Computed values

When the (311) twin boundary in rutile SnO2 is calculated with r2SCAN, the minimum O-O separation is 2.57 Å, the shortest oxygen-tin distance is 1.94 Å and the minimum Sn-Sn separation is 2.90 Å.